Q: What does SevenNet-0 (machine-learned potential) give for Ca2TiNbO6 (space group Pmm2)?
A: The shear modulus (Hill average) is 45.41 GPa, the Young's modulus (Hill average) is 121.8 GPa, the Poisson's ratio (Hill average) is 0.341, the longitudinal speed of sound in a polycrystal is 6.763 km/s, the transverse speed of sound in a polycrystal is 3.319 km/s and the elastic Debye temperature is 474.8 K.

Task: estimate the MACE-MPA-0 (machine-learned potential) result for NaCoF4 (space group Cmmm) (-1.5% (001) biaxial strain).
Answer: energy relative to the unstrained cell 1.528 meV/atom and mean in-plane stress, positive in tension -1.199 GPa